Calculated properties

* cleavage of Pt(CH₂CHCH₂)(CH₂CHCH)* into Pt(CH₂CHCH₂)* and CH₂CHCH* on PtSi(011) terminated by Si (axis convention b < a < c): harmonic transition-state theory on rev-vdW-DF2 (remark: this method missed its lab check on barriers; the barrier may be far too high, as the path may not begin at the reactant's lowest pose) log10 of the forward rate constant in s⁻¹ (200 °C) 9.1, log10 of the forward rate constant in s⁻¹ (300 °C) 9.8, log10 of the forward rate constant in s⁻¹ (400 °C) 10.2, log10 of the backward rate constant in s⁻¹ (300 °C, per site at unit coverages) 6.8